NbPt2 [Immm], +1% uniaxial strain along [010] by HISS -> calculated band-gap energy 0.00 eV
Pt3 Si1 [I4/mcm, #140] by HISS -> V/N 14.4 Å³/atom
CsVBr6 [C2/m] by DFT (r2SCAN) -> V/N 36.1 Å³/atom
Ag1 La3 [P4/mmm, #123], fixed La₃Cu cell by DFT (r2SCAN) -> DOS near E_F (about ±0.2 eV) 1.218 states/eV per atom, mean Fermi velocity ⟨v_F⟩ 3.620 10⁵ m/s, direction-averaged Drude plasma frequency 4.677 eV, unscreened plasma energy in the basal plane 4.899 eV, intraband plasma energy for polarisation parallel to the c axis 4.199 eV, direction-averaged resistivity scaling figure of merit (ρ_0λ) 11.17 10⁻¹⁶ Ω m²
Al2 Mo1 Ti2 [C2/m, #12] by DFT (PBEsol) -> longitudinal sound velocity v_l (polycrystalline) 6.707 km s⁻¹, v_t (polycrystal) 3.723 km s⁻¹, elastic Debye temperature θ_D 494.0 K
Mn3Ga2Al [Cmmm] by mBEEF -> DOS near E_F (about ±0.2 eV) 0.467 states/eV per atom, spin polarization ratio near the Fermi energy -36.09 %, largest single-site spin moment (m_max) 2.932 μ_B
Au4 Ca1 Sb2 [R3̄m, #166] by DFT (r2SCAN) -> calculated band-gap energy 0.00 eV
Cd2Cu [P4/mmm] by optB86b-vdW -> DOS near E_F (about ±0.2 eV) 0.236 states/eV per atom